Calculated properties

According to DFT-r2SCAN, gallium(II) oxide (GaO) [#139] has a density of 5.22 g/cm3 and an energy relative to competing phases of 85 meV/atom.

According to r2SCAN+rVV10, RbTlGa2Te3 [#12] has a shear modulus G of 14 GPa and an E of 35 GPa.

At the DFT-r2SCAN level, LiTiRhSi [#216] shows a net magnetic moment μ of 0.00 μB per atom.

At the DFT-r2SCAN level, Lu5Co3 [#130] shows a net magnetic moment μ of 0.00 μB per atom.

According to DFT-r2SCAN, Ti6Ta5NbN14 [#1] has a mean interband contribution to Im ε between 800 and 2500 nm of 54.3, a mean absorption cross section per unit volume of a small sphere in water at wavelengths from 700 to 1350 nm of 3.0 μm² per μm³ and a mean absorption cross section per unit volume of a small sphere in water at wavelengths from 400 to 700 nm of 32.2 μm² per μm³.

At the DFT-r2SCAN level, PtVB5As2P4O26 [#3] shows a formation energy per atom of -2.12 eV per atom.

At the DFT-r2SCAN level, isoferroplatinum (FePt3) shows a net magnetic moment μ of 0.00 μB per atom. When FePt3 (disordered fcc, Fm-3m) is measured, the saturation moment per atom is 1 μB (disordered by cold working, low temperature).

At the DFT-HSE06 level, wurtzite aluminium nitride (temperature: 300) shows a HSE06 BTE lattice thermal conductivity κL in the best-conducting direction at 300 K of 343.89 W/(m K), a directionally averaged lattice thermal conductivity κL of the isotopically pure crystal at 300 K from the HSE06 phonon BTE of 333.65 W/(m K), a four-phonon scattering fraction for heat-carrying phonons at 300 K (BTE, HSE06) of 2.1 %, a phonon mean free path at 50% cumulative lattice thermal conductivity at 300 K (BTE, HSE06) of 259.7 nm, a lattice thermal conductivity along the a axis at 300 K from the Boltzmann transport equation with HSE06 of 343.89 W/(m K) and a κ_lat along the b axis at 300 K from the phonon Boltzmann equation in HSE06 of 343.89 W/(m K). Experiment gives AlN (P63mc) a thermal conductivity of 170 W/(m K) (manufacturer's data).

According to Boltzmann equation in the hybrid HSE06, with Ge's mass set to 118.7, SnGeO4 [#65] (temperature: 300, grain: 20, mass of: Ge, mass: 118.7) has a direction-averaged κL (20 nm grains, 300 K, HSE06 phonon BTE, one element's mass modified) of 10.11 W/(m K).

According to r2SCAN, from the optical spectrum, ErLuTe2 [#166] has a free-carrier plasma frequency ωp of 5.90 eV.

According to DFT-r2SCAN, Y4Be4Al3Si [P-6m2] has a shear modulus G of 59 GPa and an E of 143 GPa.

At the self-consistent phonons (a learned potential corrected by r2SCAN+rVV10, on DFT's structure as the potential relaxed it when warm) level, HgGe3Si4As2 [C2] shows an onset temperature of phonon stability (SCPH, ML potential corrected to r²SCAN) of 0.0 K, a SCPH anharmonicity σ at T = 300 K excluding zero-point fluctuations (interatomic potential corrected to the r2SCAN level) of 0.17, a lowest static phonon frequency among unit-cell-doubling modes at 300 K from SCPH using an r²SCAN-corrected interatomic potential of 41 cm⁻¹, a static SCPH frequency of the lowest zone-center optical mode at 300 K using an r2SCAN-corrected MLIP of 59 cm⁻¹, a static frequency of the lowest zone-center optical phonon, if polar, at 300 K (SCPH, r2SCAN-corrected potential) of 59 cm⁻¹ and a lowest static phonon frequency in the supercell at 300 K (SCPH, r2SCAN-corrected potential) of 38 cm⁻¹.

According to DFT-HSE06, HfTiO4 [C2/c] has a computed band gap of 4.82 eV. Measurements on HfTiO4 (orthorhombic, Pbcn) find an optical gap of 3.42 eV (film, as deposited, indirect allowed transition, XPS Hf:Ti 0.48:0.52, optical absorption).

According to DFT-r2SCAN, LaAlF6 [#166] has a density of 5.04 g/cm3, an energy relative to competing phases of 42 meV/atom and a cohesive energy Ec of 5.75 eV per atom.

At the DFT-r2SCAN level, MgNb2O4 [Pnnm] (temperature: 300) shows a lattice thermal conductivity along [001] at 300 K obtained by solving the BTE with r2SCAN force constants of 45.48 W/(m K).

At the r2SCAN, averaged at 300 K, over all directions level, MgZn4O5 [I-4] shows a mean hole effective mass mh* of 1.94 m₀.

At the DFT-r2SCAN level, a (11-23)-oriented GaCrO3 surface [#161] (remark: may be polar) shows a surface energy σ of 1.87 J/m².

At the DFT-r2SCAN level, Au3Hg [#194] shows a density of 17.90 g/cm3, an energy relative to competing phases of 50 meV/atom, a cohesive energy Ec of 2.62 eV per atom and an electronic DOS g(EF) of 0.26 per eV per atom.

According to r2SCAN+rVV10, GeMo2O6 [P42/mnm] has a net magnetic moment μ of 0.00 μB per atom.

According to DFT-r2SCAN, Rh2MnAl [#225] has a formation energy per atom of -0.85 eV per atom.

According to r2SCAN+U, CsRbNi2Cr3O12 [#198] has a computed Eg (direct) of 2.81 eV.

At the r2SCAN+rVV10 level, a (10-17)-oriented Bi2SF4 surface [#166] shows a surface energy σ of 0.51 J/m².

At the r2SCAN+rVV10 level, In2SiTe [#122] shows a cell volume per atom of 31.5 Å^3/atom.

According to AMSET without the carriers' screening of phonons (r2SCAN's bands fitted to HSE06's, with spin-orbit coupling), Au3AsS3 [#164] has a fraction of electron scattering due to polar phonons in the pure crystal at 600 K of 92 %, a thermoelectric power factor (PF) anisotropy ratio, best/worst axis, with electron doping optimised for the best axis (AMSET, T = 600 K) of 3.1, an AMSET power factor at 600 K and optimal electron doping along the most favourable axis of 14.8 μW/(cm K²), an electrical conductivity at an electron concentration of 10¹⁹ cm⁻³ and 600 K (AMSET) of 107 S/cm and a μe (n = 10¹⁹ cm⁻³, 600 K, AMSET) of 67 cm²/Vs.